Computed values

Formula  System  Functional  Remark  Vertical trap level above EV of Al0.25Ga0.75N, charge state -1 → -2 [eV]  Franck-Condon shift in the final state of the -1 → -2 charge transition [eV]  Vertical trap level above EV of Al0.25Ga0.75N, charge state -2 → -1 [eV]  Franck-Condon shift in the final state of the -2 → -1 charge transition [eV]  ΔQ = (Σ mi ΔR_i²)^½ between charge states -1 and -2 [amu^½ Å]
V_Ga near the interface of Si3N4 on the polar faces of Al0.25Ga0.75N  site 0.7 Å inside Al0.25Ga0.75N from interface 1, where the metal face (0001) of Al0.25Ga0.75N meets Si3N4, with 4 N nearest neighbours  HSE06  one site in one model; this method missed its lab check  3.04  0.76  1.59  0.69  2.0